Calculated properties

amorphous In-Zn oxide (In:Zn = 2:1), O atom (bonded to 2 In and 2 Zn; 2.78 Å from the defect) at an O vacancy holding one H (charge +1; as H on metal; the missing O was bonded to 4 In and 1 Zn; nearest metals Zn at 2.1 Å, In at 2.3 Å, In at 2.3 Å, In at 2.5 Å and In at 2.7 Å) by r2SCAN (remark: not checked against measurements; a learned potential made the glass; without the cell's charged background, about 0.2 eV higher per unit of positive charge; with the core hole its sign may differ) => initial-state oxygen 1s core-electron binding energy minus its mean value in the film without defects 0.31 eV, initial-state contribution to the O 1s binding energy shift, referenced to the same atom with no defect present 0.17 eV
H-terminated Ge(100)-(2×1) with one H per dimer atom, reaction Ge-H* + SiH(NMe2)3 → Ge-SiH(NMe2)2* + HNMe2 (ligand exchange on a hydrogen-ended surface), cell cross-section 1.28 nm² parallel to the surface by rev-vdW-DF2//r2SCAN+rVV10 (remark: not checked against measurements; includes a rearrangement after desorption) => overall kinetic barrier for reaction and desorption (largest cumulative climb between any state and a later one) 0.69 eV
hafnium oxide (HfO2) (Pca2_1), Zr_Hf-V_O pair, charge -1, spin 1/2, on the O site with 4 Hf at a mean 2.18 Å, about C1 symmetry, nucleus: Hf with 7 O at 2.04 to 2.22 Å, 3.93 Å from the atom with the most spin by DD-PBE0 on HSE06 geometries (remark: the electron may be partly the host's own) => net spin within the atom's Voronoi cell 0.005 electrons
amorphous indium gallium zinc oxide with an atomic ratio of In:Ga:Zn = 3:1:1, In atom (bonded to 6 O; 3.92 Å from the defect) at an O vacancy with one H 4.0 Å away (charge -1; as H on metal; the missing O was bonded to 2 In and 2 Zn; the metals nearest to the vacant site are Ga at 1.6 Å, In at 1.6 Å, Zn at 2.1 Å, Ga at 3.2 Å and Zn at 3.4 Å) by r2SCAN (remark: such values missed their lab check, which had only other elements; a learned potential made the glass; it may ionize in a larger cell; metals trap two of the electrons, and in HSE06 such forms are almost never as stable as charge +1) => QCC C_Q for In-115 158 MHz, EFG tensor asymmetry 0.60
the aqueous cleavage of the Hf-O bond of Hf(OSiH3)2(OH)-OSiH3 (a cluster model of a silicate of Hf) by F⁻, 3 further explicit waters, etchant at 1 mol/L, a path on which the metal first binds the new group by PBE0-D3(BJ)/SMD//B3LYP-D4 (remark: this method missed its lab check; the change with temperature is unreliable; the metal has fewer neighbors than in many solids, so may react far more easily than its film; the metal may hold too few waters; ωB97M-V's barriers on metals are below measured ones; forms with a further bridge, which can be much lower, were left out) => per-bond log10 TST rate (rate in s⁻¹) for 1 M etchant at T = 80 °C 4.1
hexagonal La2O3 (P-3m1), Y on La's site, charge +1, spin 1/2, about C1 symmetry, nucleus: La with 7 O at 2.33 to 2.80 Å, 2.8 Å from the atom with the most spin by HSE06 => net spin within the atom's Voronoi cell -0.005 electrons, PAW-sphere p spin population of the atom -0.001 electrons, d-projected spin magnetization within the atom's PAW sphere -0.002 electrons
Si0.5Ge0.5(100)-(2×1), with one Cl on each dimer atom, Al atom (in C4H10Al; bonded to 2 C, and to Cl of the surface) of reacted AlEt3 (split into C4H10AlCl (with Cl from the slab, with no bond to the surface) and C2H5 (on Si)), coverage 0.82 per nm² by PBEsol ΔSCF on r2SCAN+rVV10 geometries (remark: its lab check passed, but had no case like this; one random arrangement of the alloy; its calibration, in a metal, may not carry over; other products may be lower) => Al 2p3/2 core-level binding energy (CLBE, from the surface's pre-adsorption vacuum level, aligned to one measured peak) 78.38 eV
a single Mg adatom at a B step (with a triangular microfacet) of Al(111) by r2SCAN+rVV10 (remark: this method missed its lab check on metal adatoms) => step-foot adsorption energy, E_ads = E(slab+atom) − E(slab) − E(atom) -1.753 eV
Mo atom dissolved interstitially in amorphous Sc2O3, q = +4, mean over supercells by r2SCAN (remark: not checked against measurements; a learned potential made the glass; a lower path may be missing) => migration barrier over 10 Å from the lowest-energy site 5.58 eV
gas-phase dissociative electron attachment e⁻ + BMe2(hfac) → BMe2 + hfac⁻, hfac: hexafluoroacetylacetonato by PBE0-D3(BJ)//ωB97X-D3(BJ) (remark: not checked against measurements) => thermodynamic threshold (T = 0 K) 1.53 eV
initially bare α-Al2O3(0001), after replacing 7.3 O per nm² by S, simulation cell with a 1.37 nm² cross-section parallel to the surface by r2SCAN+rVV10 (remark: a rebuilt layer, which a real surface needn't reach; from a provisional projection) => mean S-Al ICOHP for added S bonded to 3 Al -4.89 eV, mean S-Al bond order (ICOBI) for added S bonded to 3 Al 0.68
wurtzite AlN (P63mc), W on Al's site, charge +1, spin 1, about C3v symmetry, nucleus: Al with 4 N at 1.87 to 1.90 Å, 3.19 Å from the atom with the most spin, mean of 6 alike by r2SCAN on HSE06 geometries => e²qQ/h of ²⁷Al 3.59 MHz, net spin within the atom's Voronoi cell 0.011 electrons
β-Si3N4(0001) with 6.0 NH2 and 6.0 NH per nm², etch step (*N)2SiF2 + HCl(g) → (*N)SiClF2 + *NH (HCl breaking the Si-N back bond; once the site has reacted with 1 HF; the site also has a dative bond to *NH2), 1.50 nm² cell by HSE06-D3(BJ)//r2SCAN+rVV10 (remark: not checked against measurements) => ΔE_rxn (separated reactants → product) 0.19 eV
diamond cubic Si (Fd-3m), S on Si's site next to Sb on Si's site, charge 0, spin 1/2, about C3v symmetry, nucleus: Si with 4 Si at 2.34 to 2.36 Å, 5.83 Å from the atom with the most spin, mean of 3 alike by DD-PBE0 on HSE06 geometries (remark: the cell is far too small for this state; the isotropic part lacks core polarization) => isotropic HFCC of ²⁹Si -19.8 MHz, silicon-29 dipolar hyperfine coupling constant (A∥ − A_iso)/2 -0.39 MHz
Ni2Al3 (P-3m1), dissolved Re, rich limits set by the pure elements or spontaneous vacancies, ignoring other compounds by r2SCAN (remark: this method missed its lab check; this route is in doubt) => equilibrium activation energy Q for diffusion via Al vacancies in the Ni-rich limit, measured from its lowest-energy site 3.26 eV, equilibrium Ea for Al-vacancy-assisted diffusion from the ground-state site, Al-rich 6.16 eV
low quartz (silica), S_O-Sn_Si pair, charge +3, spin 1/2, about C1 symmetry, nucleus: O with 1 S at 1.55 Å and 1 Si at 1.75 Å, 1.55 Å from the atom with the most spin by DD-PBE0 on HSE06 geometries => ¹⁷O Fermi contact term -24.4 MHz, ¹⁷O dipolar hyperfine coupling T (A∥ = a_iso + 2T) -25.3 MHz, electric quadrupole interaction constant eQV_zz/h of O-17 -8.46 MHz, net spin within the atom's Voronoi cell 0.136 electrons
cubic indium oxide, Al_In-N_O pair, charge 0, spin 1/2, on the In site with 6 O at a mean 2.18 Å, about C1 symmetry, nucleus: In with 5 O at 2.11 to 2.22 Å and 1 N at 2.47 Å, 2.47 Å from the atom with the most spin by HSE06 => NQCC of ¹¹⁵In -151 MHz, asymmetry parameter of the electric-field-gradient (EFG) tensor 0.67, net spin within the atom's Voronoi cell 0.019 electrons, atomic s spin population ρs (PAW sphere) -0.006 electrons, PAW-sphere p spin population of the atom 0.006 electrons, d-projected spin magnetization within the atom's PAW sphere 0.014 electrons
tetragonal germanium dioxide, N_O defect, spin-polarized, total moment 1 μB at charge state 0 and 0 μB at charge state -1 by DD-r2SCAN (remark: such values missed their lab check) => E(q = 0, Req of q = -1) − E(q = 0, Req of q = 0) 1.25 eV, Huang–Rhys factor S for relaxation in charge state 0 from the geometry of charge state -1 22, effective phonon energy ħΩ in charge state 0, along the 0/-1 configuration coordinate 49 meV, E(q = -1, Req of q = 0) − E(q = -1, Req of q = -1) 1.24 eV, Huang–Rhys factor S for relaxation in charge state -1 from the geometry of charge state 0 21, effective phonon energy ħΩ in charge state -1, along the 0/-1 configuration coordinate 52 meV
the aqueous cleavage of the Si-O bond of Si(OH)3-OH by H3PO4, 1 further explicit water, etchant at 1 mol/L, associative path by r2SCAN-D4/SMD//B3LYP-D4 (remark: this method missed its lab check) => Gibbs energy of activation at 25 °C taken as the largest increase from the reactants or any preceding minimum 46.9 kJ mol⁻¹, per-bond log10 TST rate (rate in s⁻¹) for 1 M etchant at T = 25 °C 4.6
(10-10) LaCl3 surface, ligand transfer Cl* + Sn(acac)2 → acac* + SnCl(acac), which hands acac to a top La atom (originally bonded to 8 Cl), simulation cell with a 1.96 nm² cross-section parallel to the surface by HSE06-D3(BJ)//r2SCAN+rVV10 (remark: r2SCAN+rVV10 missed its lab check on barriers; a more strongly bound state lies off this path) => overall barrier height with desorption, max(Ej − Ei) for state j after state i 1.02 eV
gas-phase dissociation Co(CO)(NO)(thf) → Co(NO)(thf) + CO, thf: tetrahydrofuran by r2SCAN-D4//ωB97X-D3(BJ) (remark: not checked against measurements) => bond strength (BDE, 0 K) 2.06 eV
wurtzite gallium nitride (P6_3mc), Fe_Ga-N_i pair, charge -1, spin 3/2, about Cs symmetry, nucleus: Fe with 5 N at 1.91 to 2.10 Å, part of the defect and with the most spin by DD-PBE0 on HSE06 geometries (remark: transition-metal guests' couplings missed their lab check; the orbital term is left out, and may be large) => ⁵⁷Fe isotropic HFC constant -13.9 MHz, anisotropic ⁵⁷Fe hyperfine coupling constant b (A∥ = a + 2b) -7.36 MHz
a free-standing (101) film of 6 cation layers cut from anatase (I41/amd) TiO2, 2×1 cell, bare, doped with 1 Al for Ti and 1 interstitial H per 39 Å² cell, dopants in the middle layers by LDA on r2SCAN+rVV10 geometries (remark: not checked against measurements) => solution energy (taking up corundum and H2O and giving off rutile TiO2) 0.009 eV per Al, magnitude of the doping-induced change in the vacuum-level step 0.02 eV
freestanding Hf0.5Zr0.5O2 membrane with (111) faces and 6 cation layers, derived from the monoclinic P21/c polymorph, Hf and Zr in alternate planes, bare, 2 Y on Hf sites and 1 O vacancy per 49 Å² cell, dopants in the second cation layer by r2SCAN on r2SCAN+rVV10 geometries (remark: not checked against measurements) => ΔE_sol (host + bixbyite Y2O3 → doped host + monoclinic HfO2) 0.092 eV per Y, change in vacuum-level offset upon doping (face nearer the dopants minus far face) -0.80 eV
amorphous In-Ga-Zn oxide (In:Ga:Zn = 10:1:1), In atom (bonded to 5 O; 3.24 Å from the defect) at interstitial H (charge +1; as a hydroxyl; nearest metals In at 2.7 Å, In at 2.7 Å, In at 2.7 Å, In at 3.2 Å and In at 3.2 Å) by r2SCAN (remark: not checked against measurements; a learned potential made the glass; the structure isn't a minimum in HSE06; without the cell's charged background, about 0.2 eV higher per unit of positive charge; with the core hole its sign may differ) => initial-state indium 1s core-electron binding energy minus its mean value in the film without defects -0.04 eV, initial-state contribution to the In 1s binding energy shift, referenced to the same atom with no defect present 0.13 eV
the gas-phase reaction Zr(N(CH3)2)4 + Si(NH2)4 → Zr(N(CH3)2)3(NH2) + Si(NH2)3(N(CH3)2), second reactant: a molecular model of an amino group; surface modeled: silicon nitride by ωB97X-D3(BJ) => length of the reacting Zr–N bond in the first reactant 2.05 angstrom, Mayer bond order in reactant 1 of the Zr–N bond involved in the reaction 0.90, Hirshfeld stockholder charge of the first reactant's zirconium atom 0.67 e, R_Si–N (reacting bond in reactant 2) 1.72 angstrom, MBO of the reacting Si–N bond in reactant 2 1.18, Si Hirshfeld charge (reactant 2) 0.46 e
amorphous indium gallium oxide with an atomic In:Ga ratio of 3:1, In atom (neighbours O at 2.09, 2.14, 2.20, 2.28 and 2.51 Å; H at 1.86 Å; nearest metal In at 3.06 Å; 1.86 Å from the defect) at an O vacancy holding one H (charge +1; as H on metal; the missing O was bonded to 3 In and 1 Ga; nearest metals In at 2.0 Å, In at 2.4 Å, Ga at 2.5 Å, In at 2.6 Å and In at 2.8 Å) by r2SCAN (remark: such values missed their lab check, which had only other elements; a learned potential made the glass; includes a lasting rearrangement of the glass) => QCC C_Q for In-115 231 MHz, EFG tensor asymmetry 0.55
tantalum arsenide (TaAs) (I4_1md), freestanding 0.59 nm (001) film, 4 atomic layers thick, inequivalent surfaces, Ta-terminated top covered by an ordered nitrogen overlayer at 8.4 atoms nm⁻², T = 300 K, current ∥ the less conductive in-plane ⟨100⟩ axis by PBEsol + non-self-consistent spin-orbit coupling on rescaled r2SCAN geometries (remark: not checked against measurements) => conductance per unit width in the ballistic limit 4.72 G₀/nm, conductance per unit cross-section in the ballistic limit 0.628 ×10¹⁵ S/m², ballistic conductance per unit area relative to bulk 19.0, conductivity relative to bulk at the same constant relaxation time 13.3
SiO2 on the polar faces of 4H-SiC, C vacancy (charge -2; 1.3 Å into the 4H-SiC from the interface at the Si face (0001) of 4H-SiC; nearest its centre are Si at 1.1 Å, Si at 1.9 Å and Si at 1.9 Å) in a stack by PBEsol on HSE06 geometries (remark: atoms' shifts narrowly missed their lab check; one small model of the interface) => defect-induced initial-state Si 2p core-level shift for one atom 3.6 Å from the defect center -0.71 eV
amorphous gallium zinc oxide with an atomic Ga:Zn ratio of 5:1, O atom (bonded to 3 Ga; 3.24 Å from the defect) at an O vacancy (charge 0; the missing O was bonded to 3 Ga; nearest metals Ga at 1.5 Å, Ga at 1.6 Å, Ga at 2.1 Å, Ga at 3.6 Å and Ga at 3.7 Å) by r2SCAN (remark: not checked against measurements; a learned potential made the glass; with the core hole its sign may differ) => initial-state oxygen 1s core-electron binding energy minus its mean value in the film without defects 0.59 eV, initial-state contribution to the O 1s binding energy shift, referenced to the same atom with no defect present -0.37 eV
Hacac adsorbed on Al/Cu-terminated θ-CuAl2(101), Hacac: acetylacetone (enol) by rev-vdW-DF2 => nearest surface Al distance from adsorbate O 1.91 angstrom, nearest surface Al distance from adsorbate C 2.07 angstrom, maximum C–C bond distance in the adsorbate 1.51 angstrom, longest intra-adsorbate C-O bond length 1.59 angstrom
GaAs(110) with all Ga on-top sites singly occupied by OH and all As on-top sites by H, band of the bend of OH bonded to Ga (the higher in wavenumber of 2 such; 2 modes per cell) at the reacting site after the step O-H* + MoO2Cl2 → O-MoO2Cl* + HCl, cell covering 1.4 square nanometres by PBEsol (remark: not checked against measurements; the product may have lower forms) => IR intensity per cell with the field normal to the surface 15 km/mol